DFT results

Crystal; System; Method; Remark; Shortest C–Ir bond length between adsorbate and surface [Å]; Shortest I–Ir bond length between adsorbate and surface [Å]; Longest carbon-hydrogen bond length in the adsorbate [Å]; C-C bond length of the adsorbed species [Å]; C-I bond length of the adsorbed species [Å]
CH3CHI(ads) on Ir(111) with an initial acetylacetonate coverage of 3.1 per nm²; 1.61 nm² cell, acac: acetylacetonate; rev-vdW-DF2; "the layer rearranges into a higher form than its reference, and a lower one may exist; the layer has a lower arrangement that the search missed; the search may have missed a lower arrangement of the layer"; 2.04; 2.67; 1.11; 1.51; 2.31